[LAK on r²SCAN geometries] amorphous multicomponent oxide with In, Ga and Zn cations in a mole ratio of 1:4:1, O atom (bonded to 1 In and 2 Ga; 2.90 Å from the defect) at interstitial H (charge +1; as a hydroxyl; nearest metals Zn at 2.4 Å, Ga at 2.6 Å, In at 2.7 Å, Ga at 2.9 Å and Ga at 3.3 Å) (remark: such values missed their lab check; a learned potential made the glass): oxygen-17 quadrupolar coupling C_Q = 5.04 MHz
[HSE06 on r²SCAN geometries] a-In-Ga-O (cation ratio In:Ga = 1:2), O atom (bonded to 1 In and 3 Ga; 3.99 Å from the defect) at an O vacancy holding one H (charge +1; as H on metal; the missing O was bonded to 1 In and 2 Ga; nearest metals Ga at 1.8 Å, Ga at 1.9 Å, In at 2.1 Å, Ga at 3.0 Å and Ga at 3.3 Å) (remark: such values missed their lab check; a learned potential made the glass): oxygen-17 quadrupolar coupling C_Q = 2.29 MHz
[HSE06 on r²SCAN geometries] amorphous In-Zn oxide (In:Zn = 1:5), O atom (bonded to 2 In and 2 Zn at 1.95 to 2.25 Å), defect-free, quenched sample 6 (remark: such values missed their lab check; a learned potential made the glass; the sign means little, as η is near 1): oxygen-17 quadrupolar coupling C_Q = -2.30 MHz
[HSE06 on r²SCAN geometries] a-In-Zn-O (cation ratio In:Zn = 1:3), O atom (bonded to 2 In and 2 Zn; 3.89 Å from the defect) at an O vacancy holding two H (charge +2; as one H on metal and a hydroxyl; the missing O was bonded to 4 Zn; nearest metals Zn at 1.9 Å, Zn at 1.9 Å, Zn at 2.1 Å, Zn at 3.2 Å and Zn at 3.4 Å) (remark: such values missed their lab check; a learned potential made the glass): oxygen-17 quadrupolar coupling C_Q = 4.41 MHz
[r2SCAN] amorphous multicomponent oxide with In, Ga and Zn cations in a mole ratio of 2:1:3, O atom (bonded to 1 In, 2 Ga and 1 Zn at 1.89 to 2.32 Å), pristine structure from quench run 3 (remark: such values missed their lab check; a learned potential made the glass): oxygen-17 quadrupolar coupling C_Q = -1.83 MHz, EFG tensor asymmetry = 0.34
[LAK on r²SCAN geometries] a-Ga-Zn-O (cation ratio Ga:Zn = 5:1), O atom (bonded to 2 Ga and 2 Zn; 3.41 Å from the defect) at interstitial H (charge -1; as a hydroxyl; nearest metals Ga at 2.4 Å, Ga at 2.6 Å, Zn at 2.6 Å, Ga at 2.7 Å and Zn at 2.9 Å) (remark: such values missed their lab check; a learned potential made the glass; metals trap two of the electrons; includes a lasting rearrangement of the glass): oxygen-17 quadrupolar coupling C_Q = -0.99 MHz
[HSE06 on r²SCAN geometries] amorphous multicomponent oxide with In, Ga and Zn cations in a mole ratio of 1:1:4, O atom (bonded to 4 Zn at 1.91 to 1.98 Å), pristine structure from quench run 6 (remark: such values missed their lab check; a learned potential made the glass): oxygen-17 quadrupolar coupling C_Q = -3.10 MHz
[r2SCAN] amorphous In-Ga-Zn oxide (In:Ga:Zn = 5:1:6), O atom (bonded to 2 In, 1 Ga and 1 Zn; 3.50 Å from the defect) at two interstitial H from a split H2 (charge 0; as one H on metal and a hydroxyl; the metals nearest to either H are Zn at 1.7 Å, Zn at 1.8 Å, In at 2.7 Å, Zn at 2.7 Å and Zn at 2.7 Å) (remark: such values missed their lab check; a learned potential made the glass; the sign means little, as η is near 1): oxygen-17 quadrupolar coupling C_Q = 1.75 MHz, EFG tensor asymmetry = 0.94
[r2SCAN] a-In-Zn-O (cation ratio In:Zn = 5:1), O atom (neighbours In at 2.11 Å (which has 5 O), In at 2.12 Å (5 O), In at 2.23 Å (6 O), In at 2.27 Å (6 O); 3.8 Å from the defect) at an O vacancy (charge +2; the missing O was bonded to 3 In; nearest metals In at 1.9 Å, In at 2.1 Å, In at 3.0 Å, In at 3.6 Å and In at 3.7 Å) (remark: such values missed their lab check; a learned potential made the glass; includes a lasting rearrangement of the glass): oxygen-17 quadrupolar coupling C_Q = 4.00 MHz, EFG tensor asymmetry = 0.64
[HSE06 on r²SCAN geometries] a-In-Ga-O (cation ratio In:Ga = 1:1), O atom (bonded to 2 In and 1 Ga; 3.97 Å from the defect) at an O vacancy (charge +2; the missing O was bonded to 1 In and 2 Ga; nearest metals Ga at 1.8 Å, In at 1.9 Å, Ga at 2.9 Å, Ga at 3.2 Å and In at 3.7 Å) (remark: such values missed their lab check; a learned potential made the glass): oxygen-17 quadrupolar coupling C_Q = 4.73 MHz
[r2SCAN] amorphous multicomponent oxide with In, Ga and Zn cations in a mole ratio of 1:3:6, O atom (bonded to 4 Zn at 1.93 to 1.95 Å), pristine structure from quench run 6 (remark: such values missed their lab check; a learned potential made the glass): oxygen-17 quadrupolar coupling C_Q = -1.26 MHz, EFG tensor asymmetry = 0.29
[HSE06 on r²SCAN geometries] amorphous multicomponent oxide with In, Ga and Zn cations in a mole ratio of 3:2:1, O atom (bonded to 3 In at 2.07 to 2.12 Å), pristine structure from quench run 3 (remark: such values missed their lab check; a learned potential made the glass): oxygen-17 quadrupolar coupling C_Q = 5.97 MHz
[LAK on r²SCAN geometries] a-Ga-Zn-O (cation ratio Ga:Zn = 2:1), O atom (bonded to 3 Ga and 1 Zn; to 2 Ga and 1 Zn without the defect; 3.94 Å from the defect) at an O vacancy (charge +2; the missing O was bonded to 2 Ga and 1 Zn; nearest metals Ga at 1.9 Å, Ga at 2.1 Å, Zn at 2.5 Å, Ga at 3.4 Å and Ga at 3.5 Å) (remark: such values missed their lab check; a learned potential made the glass): oxygen-17 quadrupolar coupling C_Q = 3.65 MHz
[LAK on r²SCAN geometries] amorphous In-Ga-Zn oxide (In:Ga:Zn = 4:1:1), O atom (bonded to 2 In and 1 Ga; 2.79 Å from the defect) at an O vacancy holding one H (charge -1; as H on metal; the missing O was bonded to 1 In and 2 Ga; nearest metals Ga at 1.6 Å, In at 1.7 Å, Ga at 2.1 Å, In at 3.5 Å and In at 3.6 Å) (remark: such values missed their lab check; a learned potential made the glass; it may ionize in a larger cell; metals trap two of the electrons, and in HSE06 such forms are almost never as stable as charge +1): oxygen-17 quadrupolar coupling C_Q = 3.26 MHz
[LAK on r²SCAN geometries] amorphous Ga-Zn oxide (Ga:Zn = 1:5), O atom (bonded to 1 Ga and 3 Zn; 2.86 Å from the defect) at interstitial H (charge -1; as H on metal; nearest metals Zn at 1.8 Å, Zn at 1.8 Å, Zn at 2.6 Å, Zn at 2.8 Å and Zn at 2.8 Å) (remark: such values missed their lab check; a learned potential made the glass; usually not the lowest form at this charge): oxygen-17 quadrupolar coupling C_Q = -2.32 MHz
[LAK on r²SCAN geometries] a-In2O3, O atom (bonded to 3 In; 3.69 Å from the defect) at interstitial H (charge +1; as a hydroxyl; nearest metals In at 2.6 Å, In at 2.7 Å, In at 3.1 Å, In at 3.3 Å and In at 3.4 Å) (remark: such values missed their lab check; a learned potential made the glass; includes a lasting rearrangement of the glass): oxygen-17 quadrupolar coupling C_Q = 4.56 MHz
[r2SCAN] a-In-Ga-O (cation ratio In:Ga = 1:5), O atom (bonded to 1 In and 2 Ga at 1.91 to 2.16 Å), pristine structure from quench run 8 (remark: such values missed their lab check; a learned potential made the glass): oxygen-17 quadrupolar coupling C_Q = 5.33 MHz, EFG tensor asymmetry = 0.36
[LAK on r²SCAN geometries] InGaZnO4 (amorphous, quench rate = 3 K/ps), O atom (bonded to 2 Ga and 2 Zn; to 1 Ga and 2 Zn without the defect; 2.96 Å from the defect) at interstitial H (charge +1; as a hydroxyl; nearest metals Ga at 2.2 Å, Zn at 2.4 Å, Zn at 2.4 Å, Zn at 2.5 Å and In at 2.7 Å) (remark: such values missed their lab check; a learned potential made the glass): oxygen-17 quadrupolar coupling C_Q = 3.90 MHz
[HSE06 on r²SCAN geometries] amorphous In-Ga-Zn oxide (In:Ga:Zn = 5:1:3), O atom (neighbours Ga at 1.82 Å (which has 4 O), In at 2.11 Å (6 O), In at 2.30 Å (5 O); 3.31 Å from the defect) at an O vacancy holding one H (charge +1; as H on metal; the missing O was bonded to 4 In; nearest metals In at 2.0 Å, In at 2.0 Å, In at 2.3 Å, In at 3.6 Å and In at 3.6 Å) (remark: such values missed their lab check; a learned potential made the glass): oxygen-17 quadrupolar coupling C_Q = 5.85 MHz, EFG tensor asymmetry = 0.62
[r2SCAN] amorphous In-Ga-Zn oxide (In:Ga:Zn = 2:3:1), O atom (bonded to 2 In, 1 Ga and 1 Zn at 1.97 to 2.21 Å), defect-free, quenched sample 3 (remark: such values missed their lab check; a learned potential made the glass; the sign means little, as η is near 1): oxygen-17 quadrupolar coupling C_Q = -1.83 MHz, EFG tensor asymmetry = 0.92
[r2SCAN] amorphous multicomponent oxide with In, Ga and Zn cations in a mole ratio of 3:1:1, O atom (bonded to 2 In and 1 Ga at 1.91 to 2.28 Å), pristine structure from quench run 7 (remark: such values missed their lab check; a learned potential made the glass): oxygen-17 quadrupolar coupling C_Q = 4.97 MHz, EFG tensor asymmetry = 0.37
[r2SCAN] amorphous multicomponent oxide with In, Ga and Zn cations in a mole ratio of 2:1:2, O atom (bonded to 1 In, 1 Ga and 2 Zn; 2.56 Å from the defect) at two interstitial H from a split H2 (charge 0; as one H on metal and a hydroxyl; the metals nearest to either H are In at 1.9 Å, Zn at 2.4 Å, Zn at 2.4 Å, Zn at 2.5 Å and Zn at 2.5 Å) (remark: such values missed their lab check; a learned potential made the glass): oxygen-17 quadrupolar coupling C_Q = 3.43 MHz, EFG tensor asymmetry = 0.70
[r2SCAN] a-Ga-Zn-O (cation ratio Ga:Zn = 1:2), O atom (bonded to 2 Ga and 1 Zn at 1.86 to 2.03 Å), pristine structure from quench run 6 (remark: such values missed their lab check; a learned potential made the glass): oxygen-17 quadrupolar coupling C_Q = 5.71 MHz, EFG tensor asymmetry = 0.65
[HSE06 on r²SCAN geometries] amorphous In-Ga-Zn oxide (In:Ga:Zn = 1:2:1), O atom (bonded to 1 In and 2 Ga; 3.16 Å from the defect) at interstitial H (charge -1; as a hydroxyl; nearest metals Zn at 2.5 Å, Zn at 2.5 Å, Ga at 2.6 Å, Ga at 2.6 Å and Ga at 2.9 Å) (remark: such values missed their lab check; a learned potential made the glass; metals trap two of the electrons, and in HSE06 such forms are almost never as stable as charge +1; includes a lasting rearrangement of the glass): oxygen-17 quadrupolar coupling C_Q = 6.60 MHz